Calculated properties

With r2SCAN on HSE06 geometries, we obtain for the Al-Pt pair (Al_Si–Pt_Si) in Si (charge 0, spin 1/2, about C1 symmetry, nucleus: Pt with 3 Si at 2.34 to 2.35 Å and 1 Al at 2.44 Å, part of the defect, 2.35 Å from the atom with the most spin) (remark: transition-metal guests' couplings missed their lab check; much of the isotropic part may be the PAW potential's error; the orbital term is left out, and may be large; in a test radical the isotropic part was over 25% off the all-electron value) a ¹⁹⁵Pt isotropic hyperfine constant of -379 MHz.
With r2SCAN on HSE06 geometries, we obtain for a Pt-on-Zn substitution (Pt_Zn) in OZn (charge +2, spin 1, about C3v symmetry, nucleus: Pt with 5 O at 2.00 to 2.03 Å, part of the defect and with the most spin) (remark: transition-metal guests' couplings missed their lab check; the ground state is unsure; much of the isotropic part may be the PAW potential's error; the orbital term is left out, and may be large; in a test radical the isotropic part was over 25% off the all-electron value) a ¹⁹⁵Pt isotropic hyperfine constant of -833 MHz.
Calculations on a Pt-on-Si substitution (Pt_Si) in beta-N4Si3 (charge -3, spin 1/2, about C1 symmetry, nucleus: Pt with 4 N at 2.00 to 2.28 Å and 1 Si at 2.30 Å, part of the defect and with the most spin) with r2SCAN on HSE06 geometries (remark: transition-metal guests' couplings missed their lab check; much of the isotropic part may be the PAW potential's error; the orbital term is left out, and may be large; in a test radical the isotropic part was over 25% off the all-electron value) yield a ¹⁹⁵Pt isotropic hyperfine constant of 2483 MHz.
Calculations on Pt on Si's site in α-quartz SiO2 [P3221] (charge 0, spin 1, about C2 symmetry, nucleus: Pt with 4 O at 1.87 to 1.89 Å, part of the defect and with the most spin) with DD-PBE0 on HSE06 geometries (remark: transition-metal guests' couplings missed their lab check; much of the isotropic part may be the PAW potential's error; the orbital term is left out, and may be large) yield a ¹⁹⁵Pt isotropic hyperfine constant of -765 MHz.